DFT results

* Si(100)-(2×1):Cl with Cl–Si–Si–Cl dimers, surface Si atom (bonded to 3 Si, and to O of the adsorbate; 1.9 Å below the adsorbate-free surface's top heavy atom) beside reacted BuPO3H2 (bonded to the surface, from which Cl came loose), adsorbate coverage of 0.42 per nm²: HSE06 ΔSCF on r2SCAN+rVV10 geometries (remark: its lab check passed, but had no case like this; other products may be lower) Si 2p3/2 BE (vs. E_vac of the adsorbate-free surface, one-point calibration to experiment) 106.33 eV, XPS chemical shift of Si 2p3/2 from the substrate component 1.26 eV